Computed values

compound  system  method  remark  number of contacts per unit area between film O and electrode Pt atoms [per nm²]  d$_{min}$(O_film–Pt_electrode) [Å]  interatomic distance averaged over O(film)···Pt(electrode) contacts [Å]  number of contacts per unit area between film Y and electrode Pt atoms [per nm²]  d$_{min}$(Y_film–Pt_electrode) [Å]  interatomic distance averaged over Y(film)···Pt(electrode) contacts [Å]
short-circuited Pt(111)/Hf$_{0.5}$Zr$_{0.5}$O$_{2}$(111)/Pt(111) capacitor with the film in the ferroelectric Pca2_1 phase  6 cation planes thick, ordered alloy, fcc Pt strained to fit the film, abrupt single-domain model, polarization counted from cubic fluorite, with Y in place of all the outermost cations and 1/2 O removed for each outermost cation at its top interface, polarized away from the top interface, at the interface that the polarization points away from  r²SCAN+rVV10  not checked against measurements; the film reconstructed here  6.6  2.01  2.09  35.3  3.04  3.52